DFT results

- CuAu (Pm3̄m, cubic), constrained to the PdCu lattice: CHGNet 0.3.0 (machine-learned potential) elastic stiffness coefficient c11 263.9 GPa, elastic stiffness coefficient c12 265.7 GPa, elastic stiffness coefficient c44 64.32 GPa
- AlNbN (P4/nmm, tetragonal): PBEsol (remark: doubtful: the cell is unstable against strain in DFT) elastic stiffness coefficient c11 364.0 GPa, elastic stiffness coefficient c12 163.1 GPa, elastic stiffness coefficient c13 159.6 GPa, elastic stiffness coefficient c33 18.90 GPa, elastic stiffness coefficient c44 99.75 GPa
- LaCoSb (I41md): SevenNet-l3i5 (machine-learned potential) (remark: doubtful: it relaxed to a cell whose proportions differ from the given one's by over 8%) elastic stiffness coefficient c11 88.80 GPa, elastic stiffness coefficient c12 48.32 GPa, elastic stiffness coefficient c13 59.79 GPa, elastic stiffness coefficient c33 104.9 GPa, elastic stiffness coefficient c44 -20.15 GPa
- PbCuSr (P6₃/mmc, hexagonal), constrained to the SrCuGe lattice: PET-OMAD-S (machine-learned potential) elastic stiffness coefficient c11 159.9 GPa, elastic stiffness coefficient c12 171.7 GPa, elastic stiffness coefficient c13 66.14 GPa, elastic stiffness coefficient c33 80.70 GPa, elastic stiffness coefficient c44 34.03 GPa
- Fe₂NbMg (Fm3̄m, cubic): HISS (remark: doubtful: the cell is unstable against strain in DFT) elastic stiffness coefficient c11 98.53 GPa, elastic stiffness coefficient c12 161.7 GPa, elastic stiffness coefficient c44 -49.71 GPa
- In₃KP₂Te₂ (P4̄m2, tetragonal): N12 (remark: doubtful: the cell is unstable against strain in DFT) elastic stiffness coefficient c11 69.89 GPa, elastic stiffness coefficient c12 10.21 GPa, elastic stiffness coefficient c13 26.34 GPa, elastic stiffness coefficient c33 62.40 GPa, elastic stiffness coefficient c44 -27.38 GPa
- Ga₂ZnAu₉ (P4/mmm, tetragonal): PET-OMat-S (machine-learned potential) elastic stiffness coefficient c11 122.5 GPa, elastic stiffness coefficient c12 119.5 GPa, elastic stiffness coefficient c13 113.2 GPa, elastic stiffness coefficient c33 115.4 GPa, elastic stiffness coefficient c44 -5.81 GPa
- B2 AlTi: MACE-MPA-0 (machine-learned potential) (remark: doubtful: the cell is unstable against strain in DFT) elastic stiffness coefficient c11 40.73 GPa, elastic stiffness coefficient c12 119.7 GPa, elastic stiffness coefficient c44 73.87 GPa
- NiPdZr₄ (I422, tetragonal): EAM (force field) elastic stiffness coefficient c11 128.4 GPa, elastic stiffness coefficient c12 130.2 GPa, elastic stiffness coefficient c13 102.2 GPa, elastic stiffness coefficient c33 160.3 GPa, elastic stiffness coefficient c44 38.16 GPa
- Au₄BaSb₂ (R3̄m, rhombohedral): PET-MAD-S 1.6 (machine-learned potential) elastic stiffness coefficient c11 88.14 GPa, elastic stiffness coefficient c12 79.29 GPa, elastic stiffness coefficient c13 41.70 GPa, elastic stiffness coefficient c33 75.33 GPa, elastic stiffness coefficient c44 -5.90 GPa
- Pt₃Zr₅ (P4̄m2, tetragonal): EAM (force field) elastic stiffness coefficient c11 215.2 GPa, elastic stiffness coefficient c12 75.37 GPa, elastic stiffness coefficient c13 87.51 GPa, elastic stiffness coefficient c33 230.8 GPa, elastic stiffness coefficient c44 7.26 GPa
- AuSb₂ (Fm3̄m, cubic), constrained to the AuAl₂ lattice: PET-OMAD-S (machine-learned potential) elastic stiffness coefficient c11 392.5 GPa, elastic stiffness coefficient c12 312.1 GPa, elastic stiffness coefficient c44 -1.74 GPa